{"compound": "O2 adsorbed on Ru(0001)", "method": "rev-vdW-DF2", "remark": "this method missed its lab check on binding energies; some starts fell apart, so it may be short-lived", "harmonic ΔG_ads at 200 °C, 10 Pa [eV]": 0.16, "harmonic ΔG_ads at 300 °C, 10 Pa [eV]": 0.39, "harmonic ΔG_ads at 400 °C, 10 Pa [eV]": 0.62}